Calculated properties

Task: estimate the PET-OMAD-S+D3(BJ) (machine-learned potential) result for In2Al3As5 in Imm2, No. 44.
Answer: θD^el 290.3 K

Task: estimate the rigid-ion Morse (force field) result for MgZnGe2O6 in Cm, No. 8.
Answer: θD^el 498.7 K

Q: What does PET-MAD-S 1.6 (machine-learned potential) give for In4GaSb5 in Cm, No. 8?
A: The θD^el is 205.6 K.

Q: What does GGA-PBE give for Al3N2P in Imm2, No. 44?
A: The θD^el is 738.1 K.

Q: What does MACE-MPA-0 (machine-learned potential) give for Hf2ZrSnO8 in P1?
A: The θD^el is 469.4 K.

Q: What does MACE-MPA-0 (machine-learned potential) give for Mg2Zn2SnGe3O12 in R3, No. 146?
A: The θD^el is 529.6 K.

Q: What does Stillinger-Weber (force field) give for CdHgS2 in P-4m2, No. 115?
A: The θD^el is 258.0 K.

Q: What does PET-OMat-S (machine-learned potential) give for Ti12BCSi4 in P-62m, No. 189?
A: The θD^el is 616.3 K.

Q: What does GGA-PBEsol give for ScTaMnCo in P4mm, No. 99?
A: The θD^el is 381.2 K.

Q: What does GGA-PBE give for Sb2SeTe2 in P2_1/m, No. 11?
A: The θD^el is 135.6 K.

Task: estimate the PET-OMat-S (machine-learned potential) result for Ba2Mg4Pb3Sb in P-4m2.
Answer: θD^el 181.1 K

Q: What does r²SCAN+D3(BJ)-ATM give for MgZn3Sn2O8 in R-3m, No. 166?
A: The θD^el is 458.6 K.

Q: What does rigid-ion Morse (force field) give for SnSiGeO6 in P1, No. 1?
A: The θD^el is 246.2 K.

Task: estimate the DFT-LDA result for Si4C2SnGe in I-4, No. 82.
Answer: θD^el 601.0 K

Q: What does PET-OMat-S+D3(BJ) (machine-learned potential) give for Cd4STe3 in Pmm2, No. 25?
A: The θD^el is 161.7 K.

Task: estimate the MACE-MPA-0 (machine-learned potential) result for Li2N2S3O3 in C2, No. 5.
Answer: θD^el 313.7 K

Q: What does SevenNet-0 (machine-learned potential) give for TaVN2 in Amm2, No. 38?
A: The θD^el is 505.1 K.

Task: estimate the PET-OMat-S (machine-learned potential) result for In2SbAs in P-4m2, No. 115.
Answer: θD^el 205.6 K

Task: estimate the GGA-PBE result for MnNiAlSi in F-43m.
Answer: θD^el 557.2 K

Task: estimate the PET-OMat-S (machine-learned potential) result for Sn3PtSe2S6 in R-3m, No. 166.
Answer: θD^el 247.8 K

Task: estimate the GGA-PBEsol result for BaSrZrTiO6 in F-43m.
Answer: θD^el 583.8 K

Q: What does MACE-MPA-0 (machine-learned potential) give for Na3AgGe2S6 in P1?
A: The θD^el is 222.4 K.

Task: estimate the MACE-MPA-0 (machine-learned potential) result for Y4Pt4Sn3Ge in P-43m, No. 215.
Answer: θD^el 168.8 K

Q: What does SevenNet-0 (machine-learned potential) give for HfZrGe2O8 in P2?
A: The θD^el is 355.3 K.